According to HSE06 ΔSCF on r²SCAN+rVV10 geometries, an N atom (in C6H23HfN6Ti; bonded to H, Ti and Hf; donating an H bond to N) of the adsorbed product of the step Hf-N-H* + Ti(NMe2)4 → Hf-N-Ti(NMe2)3* + HNMe2 (earlier: HfCl4 binds at N-H and loses Cl as HCl, then NH3 replaces the grafted group's Cl with NH2, releasing HCl (three times)) on β-Si3N4(0001) surface with 6.0 NH2 and 6.0 NH groups per nm² (adsorbed at an areal density of 0.67/nm²) (remark: not checked against measurements; the product may have lower forms) has a N 1s BE shift (ref. N bonded to 2 C and Ti in TDMAT gas) of -3.51 eV.
According to HSE06 ΔSCF on r²SCAN+rVV10 geometries, an N atom (in C7H13HfN2; bonded to 2 H and Hf; accepting an H bond from O) of the adsorbed product of the step O-Hf(C5H5)(NMe2)2* + NH3 → O-Hf(C5H5)(NH2)(NMe2)* + HNMe2 (earlier: HfCp(NMe2)3 binds at O-H and loses NMe2 as HNMe2) on (101) surface of α-cristobalite SiO2 with a single-silanol density of 4.9 nm⁻² (adsorbed at an areal density of 0.61/nm²) (remark: not checked against measurements; the product may have lower forms) has a ΔEB(N 1s) relative to N bound to 3 H in NH3(g) of -1.70 eV.